Task: estimate the HSE06 result for a neutral gallium monovacancy (site 5 of 5) in InGa₅N₅Sb (P3m1) (36-atom simulation cell, with respect to the elemental phases) (remark: doubtful: it includes the strain energy of another functional's geometry).
Answer: energy of formation 6.2 eV

Task: estimate the PBEsol result for a neutral Al-on-Au antisite (next to 4 Al and 8 Pd) in Pd4Au3Al (I4/mmm) (32-atom cell, from the pure elements).
Answer: energy of formation -2.1 eV

Q: What does PBEsol give for a neutral selenium antisite on the arsenic site in TlAsSe₃ (P2₁) (40-atom simulation cell, with respect to the elemental phases)?
A: The energy of formation is 0.8 eV.

Task: estimate the PBEsol result for a neutral Al-on-Co antisite (14-fold site) in FeCoAl (P3m1) (36-atom cell, from the pure elements).
Answer: energy of formation 0.5 eV

Q: What does PBEsol give for a neutral Ta vacancy in K3TaSeTe3 (R3m) (32-atom cell, from the pure elements)?
A: The energy of formation is 2.4 eV.

Q: What does HSE06 give for a neutral iridium antisite on the lanthanum site in LaIrGe₂Si (I4mm) (25-atom simulation cell, with respect to the elemental phases) (remark: doubtful: it includes the strain energy of another functional's geometry)?
A: The energy of formation is 5.3 eV.

Task: estimate the HSE06 result for a neutral yttrium monovacancy (5-fold site) in yttrium monocarbide (C2/m) (24-site supercell, μ_C at the C-rich limit) (remark: doubtful: it includes the strain energy of another functional's geometry).
Answer: energy of formation 3.0 eV

Q: What does optB88-vdW give for a neutral copper self-interstitial in SrCu₂Al₃ (Cmcm) (24-atom simulation cell, with respect to the elemental phases) (remark: doubtful: it includes the strain energy of another functional's geometry)?
A: The energy of formation is 1.5 eV.

Q: What does MS-B86bl give for a neutral silicon monovacancy (site 4 of 5) in ordered RuGe₀.₁₂₅Si₀.₈₇₅ (P4/mmm) (32-atom simulation cell, with respect to the elemental phases) (remark: doubtful: it includes the strain energy of another functional's geometry)?
A: The energy of formation is 1.8 eV.

Q: What does rMS-RPBEl give for a neutral copper monovacancy in Ba₂CuBiO₆ (I4/mmm) (40-atom simulation cell, with respect to the elemental phases) (remark: doubtful: it includes the strain energy of another functional's geometry)?
A: The energy of formation is 4.0 eV.

Task: estimate the r2SCAN result for a neutral lithium self-interstitial in LiRuF₆ (P312) (24-atom simulation cell, with respect to the elemental phases).
Answer: energy of formation -4.5 eV

Task: estimate the vdW-DF3-opt2 result for a neutral Rb vacancy (7-fold site) in Rb2AgPS4 (P-1) (32-atom cell, from the pure elements) (remark: doubtful: it includes the strain energy of another functional's geometry).
Answer: energy of formation 3.5 eV

Q: What does HSE06 give for a neutral gallium antisite on the aluminum site (site 1 of 2) in Ga₂Al₂B₃P₇ (Cm) (42-atom simulation cell, with respect to the elemental phases) (remark: doubtful: it includes the strain energy of another functional's geometry)?
A: The energy of formation is 0.4 eV.

Task: estimate the r2SCAN+rVV10 result for a neutral Mn-on-Co antisite in V3Mn2Co (P4/mmm) (24-atom cell, from the pure elements) (remark: doubtful: it includes the strain energy of another functional's geometry).
Answer: energy of formation -0.7 eV

Task: estimate the MS-B86bl result for a neutral cadmium antisite on the mercury site in ordered Cd₀.₆Hg₀.₄Te (Cm) (30-atom simulation cell, with respect to the elemental phases) (remark: doubtful: it includes the strain energy of another functional's geometry).
Answer: energy of formation -0.5 eV

Q: What does HSE06 give for a neutral manganese self-interstitial in MnSn₄ (Fmmm) (30-site supercell, μ_Mn at the Mn-rich limit) (remark: doubtful: it includes the strain energy of another functional's geometry)?
A: The energy of formation is 0.2 eV.

Q: What does r2SCAN give for a neutral N vacancy in La2RhNiB2N2 (P-4m2) (32-atom cell, from the pure elements)?
A: The energy of formation is 3.4 eV.

Task: estimate the r2SCAN+SOC result for a neutral aluminum monovacancy (site 2 of 2) in TiRu₅Al₄ (P4/mmm) (40-atom simulation cell, with respect to the elemental phases) (remark: doubtful: it includes the strain energy of another functional's geometry).
Answer: energy of formation 4.7 eV

Q: What does r2SCAN+rVV10 give for a neutral sulfur monovacancy (site 4 of 7) in ordered MoS₁.₇₅Te₀.₂₅ (P3m1) (36-atom simulation cell, with respect to the elemental phases)?
A: The energy of formation is 3.4 eV.

Task: estimate the PET-OMat-S (machine-learned potential) result for a neutral zirconium antisite on the gold site in Zr₄AuGa (P4/mcc) (24-atom simulation cell, with respect to the elemental phases).
Answer: energy of formation 1.2 eV

Task: estimate the PET-OMAD-S (machine-learned potential) result for a neutral rhodium antisite on the gallium site (5-fold site) in Ca₂Rh₄InGa₃ (P4̄m2) (30-atom simulation cell, with respect to the elemental phases).
Answer: energy of formation 2.5 eV

Task: estimate the HSE06 result for a neutral germanium monovacancy (next to 1 Si and 3 Sn) in Si₇Ge₂Sn₅ (Cm) (42-atom simulation cell, with respect to the elemental phases) (remark: doubtful: it includes the strain energy of another functional's geometry).
Answer: energy of formation 2.1 eV

Task: estimate the HSE06 result for a neutral silicon monovacancy in MgRhSi₂ (Cmcm) (32-atom simulation cell, with respect to the elemental phases) (remark: doubtful: it includes the strain energy of another functional's geometry).
Answer: energy of formation 1.5 eV

Task: estimate the r2SCAN+D3(BJ) result for a neutral silicon monovacancy in Pd₅Si (Cmcm) (36-site supercell, μ_Si at the Si-rich limit).
Answer: energy of formation 2.5 eV